DFT results

According to r2SCAN+rVV10, the band of the symmetric C-H stretch of CH2 bonded to C and N (mixed with the symmetric C-H stretch of CH3 bonded to C; 2 modes per cell) at the reacting site after the step O-SiMe3* + SiH2(NEt2)2 → O-SiH2(NEt2)* + SiMe3(NEt2) (earlier: SiMe3(NMe2) binds at O-H and loses NMe2 as HNMe2) on α-cristobalite SiO₂(101) surface with 4.9 single silanol groups per nm² (supercell cross-section 1.6 nm²) (remark: such values missed their lab check in r2SCAN+rVV10; the product may have lower forms) has an intensity-weighted mean harmonic frequency of 3021 cm^-1, a band position with Morse anharmonic correction of 2885 cm^-1 and a ν̃_harm with H replaced by ²H of 2198 cm^-1.